Calculated properties

compound & space group & case & functional & remark & activation energy of diffusion at a fixed vacancy concentration [eV] \\
\hline
tetragonal Ru2Al3 & I4/mmm & vacancy-mediated migration of Pt, starting from an Pt_Al–V_Al pair, whose minimum-energy arrangement puts Pt on the Ru sublattice & optB86b-vdW on r2SCAN geometries & the same calculation in r2SCAN missed its lab check; an upper bound & 0.68 \\
NiSi2 & Fm-3m & W migration by the vacancy mechanism, on Ni's site, paired with a vacancy of Ni & RPBE on r2SCAN geometries & the same calculation in r2SCAN missed its lab check & 2.81 \\
hexagonal V2AlC & P63/mmc & vacancy-mediated migration of Nb, Al-site substitutional–vacancy pair, vacancy also on the Al site & DFT-r2SCAN & this method missed its lab check & 1.21 \\
cubic ZrC & Fm-3m & vacancy-mediated migration of Mg, Zr-site substitutional–vacancy pair, vacancy also on the Zr site & PBEsol on r2SCAN geometries & the same calculation in r2SCAN missed its lab check; a lower path may be missing & 3.76 \\
cubic NbC & Fm-3m & vacancy-mediated migration of Cd, C-site substitutional–vacancy pair, vacancy also on the C site & PBEsol on r2SCAN geometries & the same calculation in r2SCAN missed its lab check; the ideal crystal is unstable in this method & 3.00 \\
hexagonal Ti5Si3 & P63/mcm & vacancy-mediated migration of K, Ti-site substitutional–vacancy pair, vacancy also on the Ti site & RPBE on r2SCAN geometries & the same calculation in r2SCAN missed its lab check & 2.22 \\
OsAl & Pm-3m & Ga migration by the vacancy mechanism, on Al's site, paired with a vacancy of Al & DFT-r2SCAN & this method missed its lab check; an upper bound & 3.87 \\
cubic HfC & Fm-3m & vacancy-mediated migration of Ag, Hf-site substitutional–vacancy pair, vacancy also on the Hf site & optB86b-vdW on r2SCAN geometries & the same calculation in r2SCAN missed its lab check; an upper bound; a lower path may be missing & 3.35 \\